DFT results

DFT-HSE06 predicts that orthorhombic Cs5CrCl8 in Cmmm has a computed minimum direct band gap of 4.32 eV.
DFT-HSE06 gives monoclinic Tl2PbCeSe4 in P2/m a computed minimum direct band gap of 0.87 eV, a computed Eg^SOC of 0.51 eV and a computed lowest direct energy gap with spin–orbit effects of 0.72 eV.
DFT-HSE06 predicts that monoclinic ErI2Br in C2/m (remark: 4f levels left out) has a computed minimum direct band gap of 3.79 eV, a computed Eg^SOC of 3.60 eV and a computed lowest direct energy gap with spin–orbit effects of 3.65 eV.
DFT-HSE06 gives monoclinic Tl3NpCl6 in P2_1/c a computed minimum direct band gap of 3.31 eV.